When a shorted capacitor of polar (Pca21) Hf0.5Zr0.5O2 (001) on Ti-ended TiN(111) and under Ir(111) (8 cation planes thick, ordered alloy, rock-salt TiN and fcc Ir strained to fit the film, abrupt single-domain model, polarization counted from cubic fluorite, polarized toward the top interface) is calculated with PBEsol on r2SCAN+rVV10 geometries (remark: the same calculation in HSE06 missed its lab check; the top electrode is strained by up to 6.9%), the electron SBH at the interface on the tail side of the polarization vector is 0.96 eV, the electron barrier height for polarization directed toward the interface is 2.60 eV, the hole barrier height for polarization directed away from the interface is 3.13 eV and the hole Schottky barrier height with polarization pointing toward the interface is 1.49 eV.
We ran RPBE on r2SCAN+rVV10 geometries on a zero-bias junction of w-ZnO(0001) with N-terminated HfN(111) on both sides (8 cation planes thick, rock-salt HfN strained to fit the film, abrupt single-domain model) (remark: the same calculation in HSE06 missed its lab check; an electrode reconstructed; sensitive to the k-mesh; carriers spilled into the film in r2SCAN+rVV10, so barriers and fields reflect a pinned band edge, not the interface) and found that its electron SBH at the interface on the tail side of the polarization vector is -1.26 eV, its electron barrier height for polarization directed toward the interface is -0.39 eV, its hole barrier height for polarization directed away from the interface is 2.17 eV and its hole Schottky barrier height with polarization pointing toward the interface is 1.30 eV.
We ran HSE06 band edges on the r2SCAN+rVV10 line-up on a polar Pca2_1 Hf<sub>0.5</sub>Zr<sub>0.5</sub>O<sub>2</sub>(001) slab between the Ti faces of two TiN(111) electrodes shorted together (8 cation planes thick, ordered alloy, rock-salt TiN strained to fit the film, single domain, polarization counted from cubic fluorite, with Ge in place of all the outermost cations at its top interface, polarized toward the top interface) (remark: this method missed its lab check; an interface reacted) and found that its electron SBH at the interface on the tail side of the polarization vector is 1.46 eV, its electron barrier height for polarization directed toward the interface is 2.15 eV, its hole barrier height for polarization directed away from the interface is 4.35 eV and its hole Schottky barrier height with polarization pointing toward the interface is 3.66 eV.
When an MFM capacitor at V = 0 (film: Pca21 HfO<sub>2</sub> (001), both electrodes: W (110)) (8 cation planes thick, bcc W strained to fit the film, abrupt single-domain model, polarization counted from cubic fluorite, with 1/2 O removed and 1/2 N added for each outermost cation at its top interface, polarized toward the top interface) is calculated with HSE06 band edges on the r2SCAN+rVV10 line-up (remark: this method missed its lab check), the electron SBH at the interface on the tail side of the polarization vector is 2.15 eV, the electron barrier height for polarization directed toward the interface is 1.81 eV, the hole barrier height for polarization directed away from the interface is 3.98 eV and the hole Schottky barrier height with polarization pointing toward the interface is 4.32 eV.
When a short-circuited MIM structure (insulator: wurtzite AlN(0001), electrodes: HfN(110)) (8 cation planes thick, rock-salt HfN strained to fit the film, abrupt single-domain model) is calculated with r2SCAN+rVV10 (remark: the same calculation in HSE06 missed its lab check), the electron SBH at the interface on the tail side of the polarization vector is 2.81 eV, the electron barrier height for polarization directed toward the interface is 1.68 eV, the hole barrier height for polarization directed away from the interface is 2.09 eV and the hole Schottky barrier height with polarization pointing toward the interface is 3.22 eV.
We ran LDA on r2SCAN+rVV10 geometries on a short-circuited RuO<sub>2</sub>(100)/Hf<sub>0.5</sub>Zr<sub>0.5</sub>O<sub>2</sub>(001)/RuO<sub>2</sub>(100) capacitor with O-terminated electrodes and monoclinic P21/c Hf<sub>0.5</sub>Zr<sub>0.5</sub>O<sub>2</sub> (8 cation planes thick, ordered alloy, clamped to the polar phase's lattice, twofold axis a along the polar phase's long axis, rutile RuO2 strained to fit the film, abrupt single-domain model) (remark: the same calculation in HSE06 missed its lab check) and found that its interfacial E<sub>C</sub> − E<sub>F</sub> (top and bottom average) is 2.30 eV and its hole Schottky barrier φ<sub>p</sub> (top and bottom interface average) is 1.44 eV.
We ran HSE06 band edges on the r2SCAN+rVV10 line-up on a shorted capacitor of polar (Pca21) Hf0.5Zr0.5O2 (111) between Rh(111) electrodes (6 cation planes thick, ordered alloy, fcc Rh strained to fit the film, abrupt single-domain model, polarization counted from cubic fluorite, with 1 O added for each outermost cation at its top interface, polarized toward the top interface) (remark: this method missed its lab check) and found that its electron SBH at the interface on the tail side of the polarization vector is 2.60 eV, its electron barrier height for polarization directed toward the interface is 3.38 eV, its hole barrier height for polarization directed away from the interface is 3.16 eV and its hole Schottky barrier height with polarization pointing toward the interface is 2.38 eV.
We ran PBEsol on r2SCAN+rVV10 geometries on an MFM capacitor at V = 0 (film: Pca21 HfO<sub>2</sub> (111), both electrodes: Ru (0001)) (6 cation planes thick, hcp Ru strained to fit the film, abrupt single-domain model, polarization counted from cubic fluorite, with 1 O removed for each outermost cation at its top interface, polarized toward the top interface) (remark: the same calculation in HSE06 missed its lab check) and found that its electron SBH at the interface on the tail side of the polarization vector is 1.70 eV, its electron barrier height for polarization directed toward the interface is 1.38 eV, its hole barrier height for polarization directed away from the interface is 2.62 eV and its hole Schottky barrier height with polarization pointing toward the interface is 2.94 eV.